Calculations on Ta (space group Fm-3m) with SevenNet-0 (machine-learned potential) yield an energy relative to the bcc structure of 52.70 meV/atom. With PBE+D3(BJ), we obtain for hcp K (remark: doubtful: it includes the strain energy of another functional's geometry) an energy relative to the bcc structure of -4.49 meV/atom.